Computed values

crystal; space group; functional; result
orthorhombic Y2TiO5; -; HSE06; heat of formation -3.6 eV atom⁻¹
K2Ba5Nb8O26; Immm; r²SCAN; V/N 15 Å^3/atom